{"compound": "hydroxylated hexagonal La2O3(0001) surface with 10.0 OH/nm²", "system": "reaction O-La(iPrCp)2* + H2O → O-La(iPrCp)(OH)* + iPrCpH (co-reactant's ligand exchange; following O-H* + La(iPrCp)3 → O-La(iPrCp)2* + iPrCpH; the grafted La is bonded to one O and two OH of the surface), 1.20 nm² supercell", "method": "transition-state theory on HSE06-D3(BJ)//r²SCAN+rVV10", "remark": "r2SCAN+rVV10 missed its lab check on barriers; the barrier may be largely the molecule's release from another site; the products lie above the transition state", "log10 of the rate constant in s⁻¹ from the adsorbed state at 300 °C": 6.3, "log10 of the rate constant in s⁻¹ from the adsorbed state at 400 °C": 7.3}
{"compound": "rhombohedral perovskite lanthanum aluminium oxide", "system": "Br_i diffusion, path: the lowest for long-range travel, charge -1", "method": "r²SCAN", "remark": "rough, as the host's stress is far from linear; a rival form or path lies close; an unconfirmed saddle; not checked against measurements", "lowest eigenvalue of the saddle-point elastic dipole tensor relative to the orientation-averaged ground state (positive for lattice expansion) [eV]": -2.2, "middle eigenvalue of ΔP = P_saddle − ⟨P_ground state⟩, with ⟨ ⟩ the average over orientations (positive for lattice expansion) [eV]": 2.3, "max. principal value of the migration dipole tensor, transition state minus orientational average of the ground state (> 0 for expansion) [eV]": 3.1}
{"compound": "outward diffusion of O at the Si/Ti-terminated TiSi(210) surface", "system": "axes b < c < a, 1.0 O atoms/nm², from its most stable site up to 2.15 Å deep to that on the surface", "method": "RPBE on rescaled rev-vdW-DF2 geometries", "remark": "not checked against measurements; a host atom moved far off its site", "zero-point-exclusive overall barrier height [eV]": 0.47}
{"compound": "Si(OH)3-NHSi(OH)3 + HO2⁻ (O-O intact) in aqueous solution, Si-N bond cleavage (silicon nitride cluster model)", "system": "microsolvated by 3 extra waters, 1 mol/L etchant, associative route", "method": "r²SCAN-D4/SMD//B3LYP-D4", "remark": "this method missed its lab check; the change with temperature is unreliable; ωB97M-V's Si-N barriers are far below those from measured etch rates", "common logarithm of the transition-state theory (TST) rate per bond per second in 1 molar etchant at 80 °C": 6.6}
{"compound": "Ge-Si bond oxidation in an aqueous medium with H2O2 as the oxidizing agent (SiGe represented by a GeHF2-SiH3 cluster)", "system": "stepwise oxidative pathway, 1 M etchant, 3 added explicit waters", "method": "PBE0-D3(BJ)/SMD//B3LYP-D4", "remark": "this method missed its lab check", "Gibbs energy of the third transition state relative to the separated reactants (Ge-O forms, O-O breaks and 2 H transfers, 25 °C) [kJ/mol]": 71.1}
{"compound": "reaction Zr(CH3O)* → Zr* + CH3O* on Si-terminated ZrSi2(021) (axes c < a < b)", "method": "rev-vdW-DF2", "remark": "this method puts whole depositions too far uphill", "ΔE_rxn (species adsorbed separately) [eV]": 0.43}
{"compound": "(01-12) InF3 surface", "system": "ligand transfer F* + AlCl3 → Cl* + AlFCl2, which hands Cl to a top In atom (originally bonded to 6 F), 1.17 nm² supercell", "method": "HSE06-D3(BJ)//r²SCAN+rVV10", "remark": "r2SCAN+rVV10 missed its lab check on barriers; a higher saddle may lie on the way; a lower path may exist", "activation energy Ea, referenced to the adsorbed state [eV]": 0.65, "apparent activation barrier relative to the separated reactants [eV]": -1.77, "reverse barrier height referenced to the adsorbed products [eV]": 0.17}
{"compound": "amorphous oxide with a metal composition of In:Ga:Zn = 3:2:1", "system": "O atom (bonded to 3 In and 1 Ga; 3.45 Å from the defect) at an O vacancy (charge +2; the missing O was bonded to 1 In, 2 Ga and 1 Zn; nearest metals Zn at 2.4 Å, Ga at 2.5 Å, In at 2.8 Å, Ga at 2.9 Å and Ga at 3.5 Å)", "method": "LAK on r²SCAN geometries", "remark": "such values missed their lab check; a learned potential made the glass", "¹⁷O NMR quadrupolar coupling parameter C_Q [MHz]": -3.60}
{"compound": "amorphous In-Ga-O with In:Ga = 1:5", "system": "O atom (neighbours Ga at 1.87 Å (which has 4 O), Ga at 1.89 Å (5 O), Ga at 1.99 Å (5 O)), defect-free, melt-quenched sample 5, broadened by 1 eV, energy scale aligned to the experimental peak of ZnO", "method": "r²SCAN with half a core hole", "remark": "not checked against measurements; a learned potential made the glass", "maximum cross-section σ_max of the 1st of 3 O K-edge absorption peaks [Mb]": 1.16, "absolute height of the 2nd of 3 peaks in the oxygen K-edge absorption spectrum [Mb]": 0.97, "O K-edge XANES peak cross-section (peak 3 of 3) [Mb]": 0.62}
{"compound": "H abstraction from (CH3)3CNH2* to give (CH3)3CNH* and H* on Mo(110) bearing 1.7 PhEt per nm²", "system": "1.75 nm² cell, PhEt: ethylbenzene", "method": "harmonic transition-state theory on r²SCAN+rVV10//rev-vdW-DF2", "remark": "the same calculation in rev-vdW-DF2 missed its lab check on clean surfaces' barriers; the barrier may be too high, as the path starts above the reactants' lowest state; the layer rearranges into a higher form than its reference, and a lower one may exist; the search may have missed a lower arrangement of the layer; any barrier to entering the layer is left out; may be too fast, as any rise to the separated fragments isn't counted", "common logarithm of the reaction probability per surface collision from the gas phase at 300 °C, layer blocking not included": -0.8}
{"compound": "cubic gallium monoarsenide", "system": "tantalum interstitial, minimum-energy configuration at every charge state", "method": "r²SCAN", "relaxation volume in charge state +1 with the Fermi level at the valence band maximum [Å^3]": 14.9, "charge-state +1 relaxation volume, Fermi level pinned to the conduction band edge [Å^3]": 32.7, "linear strain dependence of the formation energy under in-plane biaxial tension on (001), defect charge +1, Fermi level pinned at the valence band edge [meV/%]": -77, "strain sensitivity of the defect formation energy under [110] uniaxial tensile stress, signed minimum over orientations (q = +1, Fermi level at VBM) [meV/%]": -47, "strain coefficient of the formation energy (tension positive) for uniaxial loading along [110] with free lateral relaxation, most positive over orientations, charge +1, Fermi level at EV [meV/%]": -29}
{"compound": "SiO2 on 4H-SiC(11-20)", "system": "Si atom (bonded to 2 O at 1.62 to 1.63 Å and 2 C at 1.79 to 1.89 Å; 2.4 Å from the defect's centre; 0.1 Å into the amorphous SiO2 from the interface) at N on C's site with added H (charge 0; 2.1 Å into the 4H-SiC from the interface) in a stack", "method": "r²SCAN ΔSCF on HSE06 geometries", "remark": "atoms' shifts narrowly missed their lab check; one small model of the interface; the frozen core made Si's shifts 12% too large in test molecules; includes this model's interface dipole", "Si 2p binding energy shift with respect to the average in the interior of defect-free 4H-SiC [eV]": 0.70}
{"compound": "aminated m-HfO2(001) surface with bridging NH2 and bridging OH coverages of 3.8 and 3.8 nm⁻², respectively", "system": "surface Hf atom (bonded to 5 O and N, and to F of the adsorbate; 1.3 Å below the adsorbate-free surface's top heavy atom) beside intact adsorbed SiF4, θ = 0.95 nm⁻²", "method": "r²SCAN ΔSCF on r²SCAN+rVV10 geometries", "remark": "its lab check passed, but had no case like this; the surface is metastable, as it has a lower form; its calibration, in a metal, may not carry over; less sure for a transition metal in a compound", "Hf 4f7/2 core ionization energy (relative to the vacuum level of the surface with no adsorbate, calibrated using one experimental peak) [eV]": 21.00}
{"compound": "SiH2Cl2 on NiSi(111) (Ni/Si termination) precovered by N,N′-diisopropylacetamidinate at 1.3 per nm²", "system": "1.54 nm² cell, iPr-amd: N,N'-diisopropylacetamidinate", "method": "r²SCAN+rVV10//rev-vdW-DF2", "remark": "the same calculation in rev-vdW-DF2 missed its lab check on clean surfaces; the clean surface's cell may differ in width", "ΔE_ads relative to the clean surface (positive = weaker adsorption) [eV]": -0.13}
{"compound": "otherwise clean Si0.75Ge0.25(001)-2×1", "system": "band of the Si-H stretch of SiH bonded to three Si (one mode per cell) at the reacting site before the step Cl* + H* → HCl(g) (at neighbouring atoms of two dimers in one row (Si-Cl and Si-H)), 2.4 nm² surface cell", "method": "PBEsol", "remark": "not checked against measurements; rough, from few k-points", "total in-plane IR intensity per cell (both components added) [km/mol]": 7.7}
{"compound": "alpha-aluminum(III) oxide", "system": "complex formed by a carbon atom occupying an aluminum lattice site and a magnesium atom occupying an aluminum lattice site, charge +3, spin 3/2, about C1 symmetry, nucleus: O with 3 Al at 1.86 to 2.00 Å, 2.77 Å from the atom with the most spin", "method": "HSE06", "remark": "the ground state is unsure", "p-orbital spin population in the atom's PAW sphere [electrons]": 0.587}
{"compound": "single interstitial In atom in a-Al2O3", "system": "charge state q = +1, arithmetic mean over cells", "method": "r²SCAN", "remark": "a learned potential made the glass", "host strain energy at the saddle point of the hop [eV]": 2.98}
{"compound": "amorphous In-Zn-O with In:Zn = 2:1", "system": "O atom (bonded to 2 In and 2 Zn; to 1 In and 3 Zn without the defect; 3.60 Å from the defect) at interstitial H (charge -1; as a hydroxyl; nearest metals In at 2.2 Å, In at 2.5 Å, Zn at 2.5 Å, In at 2.9 Å and Zn at 3.2 Å)", "method": "LAK on r²SCAN geometries", "remark": "such values missed their lab check; a learned potential made the glass; it may ionize in a larger cell; metals trap two of the electrons, and in HSE06 such forms are almost never as stable as charge +1", "¹⁷O NMR quadrupolar coupling parameter C_Q [MHz]": -2.76}
{"compound": "bare m-ZrO2(001) in a rearranged geometry after 1:2 exchange of oxygen for fluorine at 2.8 O sites/nm²", "system": "removal of one surface atom as ZrF4(g), 1.07 nm² supercell", "method": "r²SCAN+rVV10", "remark": "not checked against measurements; an upper bound", "energy cost of removal at the easiest site found, with any ligands abstracted from the surface [eV]": 6.55}
{"compound": "cyclo[C(CHCH2)CHCHCHCH] adsorbed on Ni-terminated δ-Ni2Si(100) (axes b < a < c) precovered with 15.3 Si per nm²", "system": "1.05 nm² cell", "method": "optB88-vdW//rev-vdW-DF2", "remark": "the same calculation in rev-vdW-DF2 missed its lab check on clean surfaces", "ΔEf [CH4(g)/H2(g) reference] [eV]": 7.01, "ΔE_ads relative to the clean surface (positive = weaker adsorption) [eV]": 0.96}
{"compound": "cobalt metal (Co)", "space_group": "P63/mmc", "system": "[-12-10] step (for a miscut toward (0001)) on the (10-11) surface, one-layer step derived from non-reconstructed vicinal (30-34), 14.5 Å terraces capped by a narrowly spaced plane pair, energetically preferred edge termination at the PBEsol level, its lowest-coordination site being Co with 7 nearest neighbors", "method": "PBEsol", "remark": "such dipoles came out smaller than the few measured ones", "step-edge dipole p_step per unit cell along the step (positive if the work function drops) [D]": 0.131}
{"compound": "Rh(CH2CHCH2)(CO) + SiHCl3 → RhH(CH2CHCH2)(SiCl3)(CO) (gas phase, oxidative addition)", "method": "collision theory for hard spheres 5 Å across", "remark": "not checked against measurements; no saddle was found, and the real rate may be far lower; may be far slower at low pressure", "upper bound on log10 k_HPL at 100 °C (k in cm³/molecule/s)": -9.6, "upper bound on log10 k_HPL at 200 °C (k in cm³/molecule/s)": -9.5, "upper bound on log10 k_HPL at 300 °C (k in cm³/molecule/s)": -9.5, "upper bound on log10 k_HPL at 400 °C (k in cm³/molecule/s)": -9.5}
{"compound": "interfacial C in the Mo(110)/Si3N4(0001) coincidence interface (beta polymorph of Si3N4)", "system": "site of lowest segregation energy, one solute atom per 1.05 nm², near-coincidence match of 15:2 surface cells, in-plane rotation 19.5°, misfit accommodated by straining Si3N4 3.6% and 1.5%", "method": "r²SCAN", "remark": "an idealized interface, with no sites tried inside the Si3N4; a lower structure may exist", "atomic volume of the C solute (Voronoi) [Å^3]": 9.7}
{"compound": "scission of the Ge–O linkage in Ge(GeH3)2(OH)–OGeH3 (cluster representing the native oxide on Ge) by the OH⁻ anion in water", "system": "microsolvated by 3 extra waters, 1 mol/L etchant, associative route", "method": "ωB97M-V/SMD//B3LYP-D4", "remark": "this method missed its lab check", "Δ‡G at 25 °C (greatest increase from the reactants or any preceding local minimum) [kJ/mol]": 39.6, "common logarithm of the transition-state theory (TST) rate per bond per second in 1 molar etchant at 25 °C": 5.9, "log_10 of the per-bond second-order Eyring rate constant (M⁻¹ s⁻¹) at 25 °C in the dilute limit": 5.9}
{"compound": "NH2/NH-terminated β-Si3N4(0001) with 6.0 NH2 nm⁻² and 6.0 NH nm⁻²", "system": "C atom (bonded to 3 H and O; one of 4 alike) of intact adsorbed Ti(OMe)4, θ = 0.67 nm⁻²", "method": "r²SCAN ΔSCF on r²SCAN+rVV10 geometries", "remark": "not checked against measurements", "core-level C 1s binding-energy shift (relative to C bonded to 3 H and O in gaseous Ti(OMe)4) [eV]": -1.31, "initial-state part of the C 1s shift (relative to C bonded to 3 H and O in gaseous Ti(OMe)4) [eV]": -0.51, "final-state (screening) part of the C 1s shift (relative to C bonded to 3 H and O in gaseous Ti(OMe)4) [eV]": -0.80}
{"compound": "(111)-oriented aluminum with 4.8 × 10¹⁴ hydrogen atoms/cm² added to its bare surface", "system": "recoil ejection of AlH from the surface, AlH kicked collectively along the outward normal, 3 Al–Al + 2 Al–H bonds to the surface, Al depth 1.49 Å below the top atom, cell area 0.83 nm², 0 K", "method": "PBEsol on r²SCAN geometries", "remark": "the same calculation in r2SCAN missed its lab check on differences between elements' cohesive energies", "single-point removal energy of neutral AlH with no geometry optimization [eV]": 3.78}
{"compound": "NaCl-type Zn0.67Mg0.33O with Sr substituting 16.7% of the cations", "system": "zero pressure, one Zn24Mg16Sr8O48 SQS", "method": "HSE06 on r²SCAN+rVV10 geometries", "remark": "not checked against measurements", "valence band edge relative to the wurtzite VBM, with levels aligned at the anions [eV]": 0.28, "lowest unoccupied level relative to that of the wurtzite phase, aligned at the anions [eV]": 0.40}
{"compound": "1T-HfS2-monolayer-supported Pd3 cluster", "system": "most stable structure located, not reacted with the substrate", "method": "r²SCAN+rVV10", "remark": "this method missed its lab check; rests on an intact structure that is metastable against reacting with the surface", "energy to remove one atom from the cluster as an isolated adatom [eV]": 0.01}
{"compound": "m-ZrO2 (-111) slab in vacuum (P21/c, 6 cation layers)", "system": "clean surfaces, 1 Ba substituting for Zr and 1 O vacancy per 44 Å² cell, dopants in the central layers", "method": "r²SCAN+rVV10", "remark": "not checked against measurements", "E_sol(Ba) per Ba, rocksalt BaO absorbed, monoclinic ZrO2 expelled [eV per Ba]": 1.789, "size of the change in the vacuum-level discontinuity caused by doping [eV]": 0.25}
{"compound": "R3m-phase InGaZnO4 doped on the Ga site at P/(P + Ga) = 11.1 at.% (1.4×10²¹ P atoms/cm³)", "system": "crystal with separate Ga and Zn layers, neutral dopants in a periodic supercell, undoped r2SCAN lattice parameters, Cs site symmetry, without SOC", "method": "r²SCAN", "remark": "the same calculation in HSE06 missed its lab check; another form is close in energy, and other methods may prefer it", "EF − EV [eV]": 3.532, "blue shift of the absorption edge [eV]": 1.790, "electron optical mass [m_e]": 0.647, "bare plasma energy [eV]": 2.41}
{"compound": "amorphous oxide with a metal composition of In:Ga:Zn = 2:1:2", "system": "In atom (bonded to 5 O; 3.38 Å from the defect) at an O vacancy holding one H (charge -1; as H on metal; the missing O was bonded to 2 In and 1 Ga; nearest metals Ga at 1.6 Å, In at 1.6 Å, In at 2.8 Å, Ga at 3.2 Å and Zn at 3.5 Å)", "method": "LAK on r²SCAN geometries", "remark": "such values missed their lab check, which had only other elements; a learned potential made the glass; it may ionize in a larger cell; metals trap two of the electrons, and in HSE06 such forms are almost never as stable as charge +1", "¹¹⁵In quadrupolar coupling constant C_Q [MHz]": -258}
{"compound": "the aqueous conversion of [Fe(C6H9N3O2)(OH)(H2O)3]²⁺ (octahedral, sextet, ligand bound by 1 carboxyl O and 1 ring N, protonated at amine N and ring N) to [Fe(C6H8N3O2)(H2O)3]²⁺ (octahedral, sextet, ligand bound by 1 amine N, 1 carboxyl O and 1 ring N, protonated at ring N)", "system": "balanced by liquid water; ligand, in any protonation state: L-histidinate", "method": "ωB97M-V/SMD//B3LYP-D4 with no outer waters", "remark": "not checked against measurements", "Gibbs energy change under standard-state conditions at 25 °C [kJ/mol]": 2.4}